gaseous LaH(NMe2)2⁻ (doublet, anion of: bis(dimethylamido)hydridolanthanum) was studied in ωB97X-D3(BJ), where its distance from central La to ligand H equals 2.240 Å, its distance from central La to ligand N equals 2.323 Å, its smallest hydrogen–lanthanum–nitrogen angle equals 110 deg, its ∠(H–La–N)_max equals 111 deg and its angle N-La-N equals 109 deg.